First-principles data

| Crystal | Case | Method | Remark | Result |
|---|---|---|---|---|
| Cl-substituted CdTe (F-43m, 3.12% Cl occupancy on the Te site, 4.5×10²⁰ cm⁻³) | ordered doping with neutral centers, lattice parameters constrained to undoped r2SCAN+rVV10 values, excluding spin-orbit coupling | TASK on r²SCAN geometries | not checked against measurements | number of free electrons per dopant 1 |
| α-Ga₂O₃:Cl (R-3c) with 1.04% of O replaced by Cl (6.5 × 10^20 cm^-3) | periodically doped with neutral impurities, r2SCAN cell parameters from before doping, excluding SOC | TASK on r²SCAN geometries | not checked against measurements | number of free electrons per dopant 1 |
| rutile GeO₂:Sb (P42/mnm) with Sb_Ge on 4.17% of Ge sites, 1.5×10²¹ cm⁻³ | periodically doped with neutral impurities, r2SCAN cell parameters from before doping, excluding SOC | HSE06 on r²SCAN geometries | not checked against measurements | number of free electrons per dopant 1; theoretical band gap of the undoped host 3.720 eV |
| Cl_O-doped rutile-type GeO₂ (P42/mnm) at 1.04% O-site occupancy (7.5×10^20 cm^-3) | periodically doped with neutral impurities, r2SCAN cell parameters from before doping, excluding SOC | TASK on r²SCAN geometries | not checked against measurements | number of free electrons per dopant 1 |
| γ-InSe (R3m) doped with Cl on 3.12% of the Se sites (5.3×10²⁰ cm⁻³) | bulk layered crystal, neutral dopants (q = 0) in a periodic array, site coordinated by 3 In in the higher-z half of its layer, cell vectors fixed at the undoped r2SCAN+rVV10 lattice, no spin-orbit interaction | HSE06 on r²SCAN+rVV10 geometries | not checked against measurements | number of free electrons per dopant 1; theoretical band gap of the undoped host 1.118 eV |
| Te-substituted AlAs (F-43m, 3.12% Te occupancy on the As site, 6.8×10²⁰ cm⁻³) | periodically doped with neutral impurities, r2SCAN cell parameters from before doping, excluding SOC | TASK on r²SCAN geometries | not checked against measurements | number of free electrons per dopant 1 |
| crystalline InGaZnO₄ (R3m) at a substitutional B doping level of 3.1×10²¹/cm³ (Zn-site fraction 25%) | Ga and Zn ordered into separate layers, periodic C_1h impurity centers in the neutral charge state, lattice vectors from r2SCAN before doping, SOC off | r2SCAN meta-GGA | not checked against measurements; the host is distorted throughout the cell; another form is close in energy, and other methods may prefer it | number of free electrons per dopant 1 |
| Pmc21 MgZnO₂ doped with 1.3×10^21 cm^-3 Sb on Mg sites (6.25% substitution) | ordered (non-random) alloy, ordered array of neutral dopants, undoped-host r2SCAN cell, site point group Cs, SOC off | LAK on r²SCAN geometries | not checked against measurements; another form is close in energy, and other methods may prefer it; one dopant per cell can't show mixed charge states | number of free electrons per dopant 1 |
| ZnO (space group P6_3mc) doped with 5.9×10²⁰ cm⁻³ of Nb replacing 1.39% of the Zn atoms | neutral dopant superlattice, lattice fixed at the undoped r2SCAN value, C_s site, without SOC | LAK on r²SCAN geometries | not checked against measurements; another form is close in energy, and other methods may prefer it; one dopant per cell can't show mixed charge states | number of free electrons per dopant 2 |
| CdS:Ga (wurtzite, P63mc) with Ga_Cd on 6.25% of the Cd sublattice, 1.2×10²¹ cm⁻³ | ordered doping with neutral centers, lattice parameters constrained to undoped r2SCAN+rVV10 values, excluding spin-orbit coupling | HSE06 on r²SCAN geometries | not checked against measurements | number of free electrons per dopant 1; theoretical band gap of the undoped host 2.218 eV |